Computed values

[r2SCAN+rVV10] α-cristobalite SiO2(101) with 4.9 single silanols per nm², reaction Ge-O-H* + AlMe3 → Ge-O-AlMe2* + CH4 (next cycle's ligand exchange; following O-H* + GeCl4 → O-GeCl3* + HCl and then O-GeCl3* + H2O → O-GeCl2(OH)* + HCl and then O-GeCl2(OH)* + H2O → O-GeCl(OH)2* + HCl and then O-GeCl(OH)2* + H2O → O-Ge(OH)3* + HCl; the grafted Ge is bonded to one O of the surface), 1.63 nm² cell: equilibrium length of the product's newly created Al-O bond = 1.71 Å